Computed values

Heusler Co2MnSi (Fm-3m), In substituting for Si, 1 in 8 / PBEsol / ΔE_sub: 2.24 eV